Simulation summary

According to PBEsol, trigonal ordered AlP₀.₅As₀.₅ (112̄0) (P3m1) (film thickness 5.9 Å) (remark: doubtful: it includes the strain energy of another functional's geometry) has a surface energy γ of 0.9 J m⁻².